Calculated properties

At the r²SCAN+rVV10 level, the (10-2) surface of SrGa(HAsO4)(AsO4)·2H2O [P21] (another cut) shows a surface energy of 0.62 J/m2.